Calculations on monoclinic tritin tetroxide (Sn3O4) in P21/c (+0.75% [001] uniaxial strain) with rev-vdW-DF2 yield a mh* (harmonic average over directions) of 2.510 m_e, a strain-induced change in total energy of 0.187 meV per atom and a tension-positive uniaxial stress of 0.559 GPa.
With HSE06, we obtain for orthorhombic Ta2Co2AlAs in Ama2 a theoretical band gap of 1.2 eV.
Calculations on orthorhombic Ga4GeSb2Te in Fmm2 (Fmm2 atomic arrangement) with SevenNet-0+D3(BJ) (machine-learned potential) yield a vt (polycrystal) of 1.580 km/s and an elastic-constant Debye temperature TD of 174.5 K.
With HSE06+D3(BJ), we obtain for 6R-tantalum diselenide ((0001) biaxial strain, ε = +1%) a density of states N(E) averaged over approximately EF ± 0.2 eV of 0.493 states/eV per atom.
With LDA, we obtain for tetragonal K2SrCdSb2 in P-4m2 (keeping the Rb2SrCdSb2 lattice) a theoretical smallest direct gap of 0.354 eV.
Calculations on rhombohedral ordered Y2AuIn0.5Ga0.5 in R-3m with PBEsol yield a ΔHf of -0.7 eV/atom.
With HSE06, we obtain for rutile stannic oxide in P42/mnm ([110] axis strained by +1.6%, remaining dimensions unchanged) a theoretical band gap of 2.8 eV. Experiment gives unstrained SnO2 (rutile, P42/mnm) a band gap of 3.7 eV (0 K).
Calculations on rhombohedral CuZr in R-3m with PBEsol yield a ΔHf of 0.2 eV/atom.